Calculated properties

- fluorinated (-111) surface of monoclinic HfO$_2$ with 18.3 F atoms per nm², etch step HBr(g) → Br (on 1 Hf) + H (on 1 O), with the surface's Hf-F and Hf-F formed, and O-Hf and Hf-F parted (HBr splitting its H-Br bond, starting over Hf and O), 1.31 nm² surface cell: r2SCAN+rVV10 (remark: not checked against measurements; a higher saddle may lie on the way; the saddle covers only a later part of the step; the surface is metastable, as it has a lower form) energy barrier from the adsorbed state 0.99 eV, transition-state energy relative to the separated reactants 0.63 eV, largest cumulative energy rise between any state and a later one on the reaction pathway 0.99 eV
- alpha-cristobalite SiO$_2$ (101) surface carrying 4.9 × 10¹⁴ single silanols/cm², band of the symmetric Mo-Cl stretch of Cl bonded to Mo (mixed with the skeletal bend at Mo bonded to two Cl and three O; torsion of OH bonded to Si; one mode per cell) at the reacting site after the step O-MoOCl3* + H2O → O-MoOCl2(OH)* + HCl (earlier: MoOCl4 binds at O-H and loses Cl as HCl), cell area 1.6 nm²: DFT (PBEsol) (remark: not checked against measurements; the product may have lower forms; less sure, as it couples to atoms that were held; rough, from few k-points) infrared band strength per cell, summed over the two in-plane axes 150 km/mol